Simulation summary

MgAuF5 (P-1, #2) by DFT-r2SCAN -> Voigt–Reuss–Hill shear modulus 23.61 GPa, Young's modulus E in the Hill approximation 59.46 GPa, isotropic Poisson ratio (VRH) 0.259, polycrystalline longitudinal sound velocity 3.612 km/s, polycrystalline transverse sound velocity 2.059 km/s
ScPtAuCu (Pmmm), +1.5% biaxial strain in the (001) plane by DFT-r2SCAN -> volume 16.1 Å³/atom
Y2Pt6Al (C2/m, #12) by PET-OMat-S (machine-learned potential) -> volume 18.3 Å³/atom
TiMoTaC3 (P3m1) by MACE-MPA-0 (machine-learned potential) -> Voigt–Reuss–Hill shear modulus 191.8 GPa, Young's modulus E in the Hill approximation 479.9 GPa, second-order elastic constant C11 552.7 GPa, second-order elastic constant C12 181.7 GPa, second-order elastic constant C13 216.0 GPa, second-order elastic constant C33 555.4 GPa